Simulation summary

Task: estimate the DFT-PBEsol result for the (1 1 0) face of TiRu$_{2}$Al (P4/mmm) (10.7-Å-thick slab).
Answer: surface energy 2.66 J/m²

Task: estimate the PBE+D3 result for the (11$\bar{2}$0) face of zinc germanium nitride (ZnGeN$_{2}$) (R3m) (4.8-Å-thick slab) (remark: doubtful: it includes the strain energy of another functional's geometry).
Answer: surface energy 1.74 J/m²